{"compound": "TlScS2", "space_group": "P63/mmc, no. 194", "method": "r²SCAN+rVV10", "density [g/cm³]": 5.70, "energy above competing phases [meV/atom]": -31, "cohesive energy [eV/atom]": 4.77}
{"compound": "CaCu2S2", "space_group": "P-3m1, no. 164", "method": "r²SCAN, averaged at 300 K, over all directions", "mean hole mass [mₑ]": 0.83}
{"compound": "SrNi2Pt3(21-31) surface", "space_group": "P6/mmm, no. 191", "method": "r2SCAN", "work function [eV]": 4.13}
{"compound": "V6IrGa", "space_group": "Pm-3, no. 200", "method": "r2SCAN", "density [g/cm³]": 8.79, "energy above competing phases [meV/atom]": 12, "cohesive energy [eV/atom]": 5.14, "states at Fermi level [per eV per atom]": 0.93}